DFT results

rev-vdW-DF2 predicts that the band of the scissor of NH2 bonded to Hf and Si (3 modes per cell) at the reacting site after the step N-HfCl3* + N2H4 → N-HfCl2(NHNH2)* + HCl (earlier: HfCl4 binds at N-H and loses Cl as HCl) on β-Si3N4(0001) with NH2 and NH coverages of 6.0 and 6.0 nm⁻² (simulation cell of 1.5 nm²) (remark: not checked against measurements; the product may have lower forms) has an IR band intensity per simulation cell (electric field along the surface normal) of 35 km/mol.